DFT results

compound; symmetry; method; result
La2RuAl3; #166; DFT (PBE); heat of formation -0.46 eV/atom
RbNaNb2O6; #99; DFT (PBEsol); theoretical density 5.04 g cm⁻³